formula & space group & case & functional & remark & result \\
\hline
CeTi2O6 & P-31m & - & r²SCAN+rVV10 & - & hole effective mass (harmonic mean over directions) 2.938 m_0 \\
LuKO2 & P63/mmc & - & r2SCAN & - & hole effective mass (harmonic mean over directions) 1.303 m_0 \\
CoNbSi & F-43m & - & PBEsol & - & hole effective mass (harmonic mean over directions) 0.543 m_0; G_Hill 114.4 GPa; Young's modulus (Voigt–Reuss–Hill average) 290.3 GPa; C11 364.1 GPa; C12 132.4 GPa; C44 113.4 GPa \\
CoAuS2 & P63/mmc & - & r²SCAN+rVV10 & - & hole effective mass (harmonic mean over directions) 0.861 m_0 \\
Zn4CdTe5 & I-4 & - & r2SCAN & - & hole effective mass (harmonic mean over directions) 0.223 m_0 \\
SbP3S6 & Pmc21 & - & rev-vdW-DF2 & - & hole effective mass (harmonic mean over directions) 1.476 m_0 \\
Y2La4C3Se3 & C2/m & - & HSE06 & - & hole effective mass (harmonic mean over directions) 0.362 m_0 \\
Ba2CaAlGaP4 & Cm & - & r2SCAN & doubtful & hole effective mass (harmonic mean over directions) 0.818 m_0 \\
Rb3K2CuAsP & R3m & - & r²SCAN+D4+SOC & doubtful & hole effective mass (harmonic mean over directions) 1.445 m_0 \\
Pd2ZrO6 & P-31m & - & r²SCAN-L & - & hole effective mass (harmonic mean over directions) 1.471 m_0 \\
Zn4MgS4Te & R3m & - & r²SCAN+rVV10+SOC & - & hole effective mass (harmonic mean over directions) 0.289 m_0 \\
Hg5CdMg2S8 & I-42m & - & PBEsol & - & hole effective mass (harmonic mean over directions) 0.186 m_0; enthalpy of mixing ΔH_mix from the P-4m2 end members MgCd3S4 and MgHg3S4 1.029 meV/atom \\
Bi3InSe6 & Cmc21 & - & PBEsol+D3(BJ) & - & hole effective mass (harmonic mean over directions) 0.442 m_0 \\
TaOI2 & C2/m & 2D slab, N = 2 layers & HSE06+D3 & doubtful & hole effective mass (harmonic mean over directions) 0.965 m_0 \\
InGa2P2Sb & Cm & - & PBEsol & - & hole effective mass (harmonic mean over directions) 0.090 m_0; G_Hill 37.36 GPa; Young's modulus (Voigt–Reuss–Hill average) 94.29 GPa; ν_H 0.262; theoretical Vickers hardness (H_v, empirical model) 5.641 GPa \\
Al2GaIn2P3Sb2 & C2 & - & r2SCAN & - & hole effective mass (harmonic mean over directions) 0.212 m_0; enthalpy of mixing ΔH_mix from the Imm2 end members In3Al2P3Sb2 and Ga3Al2P3Sb2 1.203 meV/atom \\
Cs3KV4N8 & P-4m2 & - & r2SCAN & doubtful & hole effective mass (harmonic mean over directions) 0.292 m_0 \\
HgCdMg2Se4 & Cm & - & PBEsol & - & hole effective mass (harmonic mean over directions) 0.272 m_0; G_Hill 14.72 GPa; Young's modulus (Voigt–Reuss–Hill average) 40.15 GPa; ν_H 0.364; longitudinal wave velocity of the polycrystalline aggregate 3.649 km/s \\
HgMnRb2Cl6 & Fm-3m & - & r²SCAN+rVV10 & not the ground state; doubtful & hole effective mass (harmonic mean over directions) 0.551 m_0 \\
RbSc2F7 & Cmmm & - & rSCAN & doubtful & hole effective mass (harmonic mean over directions) 4.607 m_0 \\
Ga2InS2Se & Cm & - & r²SCAN-L & - & hole effective mass (harmonic mean over directions) 0.729 m_0 \\
Bi4CaSrBa2Li4 & C2/m & - & r²SCAN+D3(BJ) & - & hole effective mass (harmonic mean over directions) 0.148 m_0 \\
IrCuK2H6 & P-3m1 & - & vdW-DF3-opt1 & doubtful & hole effective mass (harmonic mean over directions) 2.042 m_0 \\
MgRbP & P4/nmm & - & r2SCAN & - & hole effective mass (harmonic mean over directions) 0.766 m_0 \\